{"formula": "AlCuAg2", "sg": "P4mm", "case": "point defect Zn_Al, on 1 of 8 sublattice sites", "xc": "optPBE-vdW", "remark": "doubtful: it includes the strain energy of another functional's geometry", "substitution energy [eV]": 0.21}
{"formula": "rock-salt hafnium carbide", "sg": "Fm-3m", "case": "point defect Ni_Hf, on 1 of 16 sublattice sites", "xc": "PBEsol", "substitution energy [eV]": 5.96}
{"formula": "Zn3CuSc3Si2", "sg": "P31m", "case": "point defect Sn_Si, on 1 of 6 sublattice sites", "xc": "r²SCAN", "substitution energy [eV]": 0.80}
{"formula": "AgPt3La2Ge4", "sg": "C222", "case": "point defect Ga_Ge (site 3 of 3), on 1 of 12 sublattice sites", "xc": "SevenNet-l3i5 (machine-learned potential)", "substitution energy [eV]": 0.03}
{"formula": "Ag4Zn", "sg": "C2/m", "case": "Cu substituting for Ag (next to 8 Ag and 4 Zn), 1 in 28", "xc": "N12", "remark": "doubtful: it includes the strain energy of another functional's geometry", "substitution energy [eV]": 0.18}
{"formula": "YSc5N6", "sg": "P4/mmm", "case": "Hf substituting for Sc (site 2 of 3), 1 in 20", "xc": "r²SCAN", "remark": "doubtful", "substitution energy [eV]": -0.52}
{"formula": "Ga3Ti7Hf3Sb3", "sg": "P-62m", "case": "point defect As_Sb, on 1 of 6 sublattice sites", "xc": "PBEsol", "substitution energy [eV]": -1.08}
{"formula": "Pd3Bi", "sg": "Pmma", "case": "P substituting for Bi (site 2 of 2), 1 in 8", "xc": "HSE06", "substitution energy [eV]": 0.72}